HSE06 run on O7 Sc2 Ti2 (C2/m, monoclinic) finished: calculated electronic band gap = 4.04 eV
r2SCAN, for one domain at 0 K run on NaLi2PO4 (Pmn21) finished: magnitude of d_33 along [001] = 7.2 pC/N
r2SCAN run on LiLa2O2(AsO4) (P2/c), temperature: 300 finished: phonon thermal conductivity along the c axis at room temperature from r2SCAN Boltzmann transport calculations = 2.75 W m-1 K-1
r2SCAN+rVV10 run on Au1 Ba2 P1 (Cmcm, orthorhombic) finished: cell volume per atom = 35.1 A^3/atom
r2SCAN+rVV10 with the gap of HSE06, with independent particles run on In2 S1 Se1 (R3m, rhombohedral) finished: 248 nm k value of the film = 2.09, 248 nm refractive index (RI) of the film = 2.91
an optimally tuned hybrid with spin-orbit coupling run on Au2 Ba1 O2 (I4_1/amd, tetragonal) finished: calculated electronic band gap = 2.55 eV
r2SCAN+rVV10 run on AgBe3AlTe5 (P1) finished: calculated electronic band gap = 2.22 eV
isotropic Eliashberg theory in r2SCAN run on Mo7 V1 (P4/mmm, tetragonal) finished: superconducting transition temperature from isotropic Eliashberg theory = 0.0 K
HSE06 run on As1 S1 Sb1 Se2 (P2_1/c, monoclinic) finished: calculated electronic band gap = 1.85 eV
HSE06, with r2SCAN's spin-orbit correction run on C1 Cd2 N2 S1 (P-4m2, tetragonal), wavelength: 248, thickness: 2000, diameter: 50, bias: 3, gap: HSE06, bands: semilocal finished: calculated energy gap of the photodiode's absorbing layer = 2.65 eV
r2SCAN+rVV10 run on As1 Cd2 I1 (I-42d, tetragonal) finished: cell volume per atom = 33.3 A^3/atom
r2SCAN run on Ir2 O6 Te1 (P4_2/mnm, tetragonal) finished: theoretical density = 9.78 g cm⁻³, E_compound − E_competing phases = 136 meV/atom, cohesive energy = 4.58 eV per atom, electronic DOS g(E_F) = 0.36 per eV per atom